Compound, Space group, Method, Current spin polarization along the optimal direction [%], Largest altermagnetic splitting between spin-up and spin-down bands [eV], Average altermagnetic (AM) splitting of opposite-spin bands [eV], E(lowest non-altermagnetic order) − E(lowest altermagnetic order) [meV per magnetic atom]
CaFeO5As, C2/c, r²SCAN, 0.0, 0.00, 0.000, -5.8
K2OsBr6, P21/c, r²SCAN+rVV10, 0.0, 0.00, 0.000, -20.0
CuRbF3, P4/mbm, r²SCAN+rVV10, 0.0, 0.00, 0.000, -61.4
MnMgCl4, P2_12_12, r²SCAN+U, 0.0, 0.00, 0.000, -0.3